Simulation summary

DFT-PBEsol predicts that Au<sub>7</sub>In<sub>2</sub>Ga<sub>2</sub> (space group C2/m) (-1% (001) biaxial strain) has a density of states within about 0.4 eV of the Fermi level of 0.295 states/eV per atom, an energy relative to the unstrained cell of 1.228 meV/atom and a mean in-plane stress, positive in tension of -0.932 GPa.

rev-vdW-DF2 gives ZrMo<sub>2</sub>SnSe<sub>8</sub> (space group P2/m) (2 GPa) a density of states within about 0.4 eV of the Fermi level of 0.452 states/eV per atom.

DFT-PBEsol gives Hf<sub>3</sub>CdHg<sub>2</sub>Ga<sub>6</sub> (space group C2/m) (3 GPa) a density of states within about 0.4 eV of the Fermi level of 0.319 states/eV per atom.

DFT (r2SCAN) predicts that ordered PdTe<sub>0.5</sub>Se<sub>1.5</sub> (space group Pc) (+1.5% (010) biaxial strain) has a density of states within about 0.4 eV of the Fermi level of 0.557 states/eV per atom.

DFT-PBEsol gives V4Cd5O12 (space group C2/c) a density of states within about 0.4 eV of the Fermi level of 0.523 states/eV per atom, a spin polarisation near the Fermi level of 91.80 % and a largest spin moment on one atom of 1.176 μB.

DFT-PBEsol gives ordered InAs<sub>0.5</sub>P<sub>0.5</sub> (space group P4/nmm) a density of states within about 0.4 eV of the Fermi level of 0.449 states/eV per atom.

LDA (VWN) predicts that Sr<sub>3</sub>Ta<sub>2</sub>TiO<sub>9</sub> (space group P-3m1) has a density of states within about 0.4 eV of the Fermi level of 0.224 states/eV per atom.

DFT-PBEsol gives In<sub>5</sub>BN<sub>5</sub>P (space group Cm) a density of states within about 0.4 eV of the Fermi level of 0.038 states/eV per atom.